Simulation summary

We ran r2SCAN on rhombohedral AlBa₂Si₃ (space group No. 155) and found that its magnetic moment is 0.00 μB/atom.

When CH2O2 (space group Pna21) is calculated with PBE, the magnetic moment is 0.00 μB/atom.

We ran r2SCAN on orthorhombic NiSi₂Sr (space group No. 63) and found that its magnetic moment is 0.00 μB/atom.

When orthorhombic Cs₂Pd₃Se₄ (space group No. 69) is calculated with r2SCAN, the formation energy per atom is -0.87 eV per atom.